We ran r2SCAN meta-GGA on Sr3Pd3Ga2 [Pnma] and found that its calculated E_g after H filling is 0.00 eV.